First-principles data

According to r2SCAN+rVV10, the etch step HF(g) → F (on 1 Ti) + H (on 1 Si) (HF breaking its H-F bond) on bare C54-TiSi2(001) (A = 1.57 nm² per surface cell) (remark: not checked against measurements; the surface is metastable, as it has a lower form) has a ΔE_ads before reaction (negative if bound) of -0.73 eV and a reaction energy relative to the separated reactants of -2.19 eV.
At the rev-vdW-DF2//r2SCAN+rVV10 level, the etch step (*Si)2(*SiH)SnF + HF(g) → (*Si)2SnF2 + *SiH2 (HF breaking the Sn-Si dimer bond; Sn in place of the reacting Si atom) on Si(100)-(2×1), with one H on each dimer atom (1.18 nm² cell) (remark: not checked against measurements) shows a ΔE_ads prior to reaction (< 0 when bound) of -0.59 eV and a product energy relative to the separated reactants of -0.49 eV.
At the r2SCAN+rVV10 level, the reaction SiCl2(g) + Cl* → SiCl3* (insertion in a surface bond) at a surface Ge atom on Ge(110) surface covered with adsorbed chlorine (lateral cell area of 1.36 nm²) (remark: not checked against measurements; includes the strain of a crowded layer) shows an adsorption energy of the reactant before it reacts (negative values mean binding) of -0.40 eV and a reaction energy from separated reactants to product of -1.79 eV.
At the HSE06-D3(BJ)//r2SCAN+rVV10 with a CCSD(T) cluster correction level, the etch step (*O)2SiF2 + NH3(g) → (*O)SiF2(NH2) + *OH (NH3 breaking the Si-O back bond; once the site has reacted with 1 HF) on amorphous SiO2 surface with a coverage of 4.1 OH/nm² (Si center, neighbors before reaction F (1.57 Å), F (1.58 Å), O (1.59 Å) and O (1.61 Å), scission of the 1.59 Å bond, 1.45 nm² cell) (remark: not checked against measurements; one patch of a glass that a learned potential made; one site of one small amorphous model; the surface is metastable, as it has a lower form) shows a ΔE_ads prior to reaction (< 0 when bound) of -0.78 eV.
According to ωB97M-V//r2SCAN+rVV10 with a CCSD(T) cluster correction, the reaction H(g) + CH3* → CH2* + H2(g) (abstraction by a radical) at a surface Si atom at a step's edge on 4H-SiC(000-1) with bilayer-height steps and H termination away from the reaction site (adjacent Si-H group, surface supercell of 2.62 nm²) (remark: not checked against measurements) has an adsorption energy of the reactant before it reacts (negative values mean binding) of 0.02 eV, a reaction energy with both reactants and products at infinite separation of -0.19 eV, a pre-desorption reaction energy, from separated reactants to adsorbed products of -0.24 eV and a product desorption energy of 0.05 eV.
According to ωB97M-V//r2SCAN+rVV10, the reaction SiH4(g) + H* → SiH3* + H2(g) (exchange with a surface group; the molecule's H atom bonds to the surface group's H atom, and the rest of the molecule stays on the surface) at a surface N adatom on H-passivated AlN(0001) (2×2) surface with N adatoms (lateral cell area of 1.00 nm²) (remark: not checked against measurements) has an adsorption energy of the reactant before it reacts (negative values mean binding) of -0.30 eV.
At the ωB97M-V//r2SCAN+rVV10 level, the reaction O-SiH2(NEt2)* + H2O → O-SiH2(OH)* + HNEt2 (co-reactant's ligand exchange; following O-H* + SiH2(NEt2)2 → O-SiH2(NEt2)* + HNEt2; the grafted Si is bonded to one O of the surface) on amorphous InGaZnO4 with a surface OH concentration of 6.9 per nm² (lateral cell area of 1.16 nm²) (remark: not checked against measurements; one patch of a glass that a learned potential made) shows an adsorption energy of the reactant before it reacts (negative values mean binding) of -0.78 eV, a reaction energy with both reactants and products at infinite separation of -0.27 eV, a best-site reaction energy including product desorption, from separated reactants to separated products (best of the sites found) of -0.41 eV, a pre-desorption reaction energy, from separated reactants to adsorbed products of -1.02 eV and a product desorption energy of 0.75 eV.
According to rev-vdW-DF2//r2SCAN+rVV10, the ligand transfer O* + SOCl2 → O-SOCl* + Cl*, which hands Cl to a top Ti atom (originally bonded to 5 O) on bare anatase TiO2 (101) slab (A = 1.55 nm² per surface cell) (remark: not checked against measurements) has a ΔE_ads before reaction (negative if bound) of -0.66 eV, a reaction energy relative to the separated reactants of -1.04 eV and an energy of reaction at the most stable site found, referenced to the separated reactants of -1.58 eV.
According to HSE06-D3(BJ)//r2SCAN+rVV10, the ligand transfer F* + Si(CH3)4 → CH3* + SiF(CH3)3, which hands CH3 to a top Zr atom (originally bonded to 5 F and 3 O) on F-covered monoclinic ZrO2(-111), 18.0 F atoms/nm² (A = 1.33 nm² per surface cell) (remark: not checked against measurements; the starting site has a lower form; the surface is metastable, as it has a lower form) has a ΔE_ads before reaction (negative if bound) of -0.50 eV and a ΔE_rxn (separated reactants → separated products, lowest-energy surface configuration found) of 0.62 eV.
According to rev-vdW-DF2//r2SCAN+rVV10, the reaction Si-H* + ZrCl4 → Si-ZrCl3* + HCl (ligand exchange on a hydrogen-ended surface) on H-terminated Si0.5Ge0.5(100)-(2×1) with one H per dimer atom (lateral cell area of 1.22 nm²) (remark: not checked against measurements; one random arrangement of the alloy) has an adsorption energy of the reactant before it reacts (negative values mean binding) of -0.45 eV, a reaction energy with both reactants and products at infinite separation of 1.29 eV, a pre-desorption reaction energy, from separated reactants to adsorbed products of 0.92 eV and a product desorption energy of 0.37 eV.
At the ωB97M-V//r2SCAN+rVV10 level, the reaction H2(g) + CH3* → H* + CH4(g) (exchange with a surface group; the molecule's H atom bonds to the surface group's C atom, and the rest of the molecule stays on the surface) at a surface Ga atom at the trench's edge on otherwise bare β2(2×4)-reconstructed GaAs(001) surface (adjacent As-H group, surface supercell of 2.55 nm²) (remark: not checked against measurements) shows an adsorption energy of the reactant before it reacts (negative values mean binding) of -0.12 eV, a reaction energy with both reactants and products at infinite separation of -0.28 eV, a pre-desorption reaction energy, from separated reactants to adsorbed products of -0.54 eV and a product desorption energy of 0.26 eV.
According to r2SCAN+rVV10, the reaction N2H4(g) → N2H3* + H* (dissociative adsorption; N2H3 goes to the Ga atom and H to the N atom) at two bonded surface atoms (bare Ga and bare N) on clean GaN(10-10) surface (lateral cell area of 1.32 nm²) (remark: not checked against measurements) has an adsorption energy of the reactant before it reacts (negative values mean binding) of -2.18 eV and a reaction energy from separated reactants to product of -3.15 eV.
At the HSE06-D3(BJ)//r2SCAN+rVV10 level, the etch step CH2F2(g) → CH2F (on 1 Hf and 1 O) + F (on 1 Hf) (CH2F2 breaking its C-F bond) on adsorbate-free amorphous HfO2 (A = 1.19 nm² per surface cell) (remark: not checked against measurements; one patch of a glass that a learned potential made) shows a ΔE_ads before reaction (negative if bound) of -0.85 eV and a reaction energy relative to the separated reactants of -2.96 eV.
At the rev-vdW-DF2//r2SCAN+rVV10 level, the etch step *InF + F2(g) → *InF-F + F (on 1 P) (F2 splitting its F-F bond; once the site has reacted with 1 F2) on bare InP(110) (1.47 nm² cell) (remark: not checked against measurements) shows a ΔE_ads before reaction (negative if bound) of -0.22 eV and a reaction energy relative to the separated reactants of -5.71 eV.
According to RPBE//r2SCAN+rVV10, the reaction O-H* + AlMe3 → O-AlMe2* + CH4 (first ligand exchange) on hydroxylated α-Al2O3(0001), with 15.3 bridging OH per nm² (1.37 nm² cell) (remark: not checked against measurements) has an adsorption energy of the reactant before it reacts (negative values mean binding) of -0.39 eV, a reaction energy with both reactants and products at infinite separation of -1.59 eV, a pre-desorption reaction energy, from separated reactants to adsorbed products of -1.47 eV and a product desorption energy of -0.12 eV.
At the rev-vdW-DF2//r2SCAN+rVV10 level, the etch step (*N)SiF3 + FNO(g) → *N(NO) + SiF4(g) (FNO breaking the last Si-N back bond; once the site has reacted with 2 HF) on amorphous Si3N4 with surface concentrations [F] = 4.3 nm⁻² and [NH] = 4.3 nm⁻² (reaction site: Si, initial bonds to F: 1.57, 1.58 and 1.58 Å, to N: 1.67 Å, bond broken: 1.67 Å, cell area: 1.16 nm²) (remark: not checked against measurements; one patch of a glass that a learned potential made; one site of one small amorphous model; the surface is metastable, as it has a lower form) shows a ΔE_ads prior to reaction (< 0 when bound) of -0.42 eV.